DFT results

[r2SCAN on HSE06 geometries] rutile tin dioxide (P4_2/mnm), Al(Sn)-F(O) complex, charge +1, spin 1/2, about Cs symmetry, nucleus: Sn with 6 O at 2.06 to 2.07 Å, 4.62 Å from the atom with the most spin (remark: the isotropic part lacks core polarization): isotropic ¹¹⁹Sn hyperfine coupling a = 22.6 MHz, axial ¹¹⁹Sn hyperfine coupling b (A∥ = a + 2b) = 0.47 MHz